With DFT-r2SCAN, we obtain for Sr₂IrNbO₆ (C2/m) a net magnetization of 0.0 μB per atom.
With HSE06+D3, we obtain for CsNaTe (P4/nmm) a net magnetization of 0.0 μB per atom.
With r2SCAN+rVV10, we obtain for Mg₆TiO₈ (Fm3̄m) a net magnetization of 0.0 μB per atom.
Calculations on Zr₂B (P6̄m2) with DFT-r2SCAN yield a net magnetization of 0.0 μB per atom.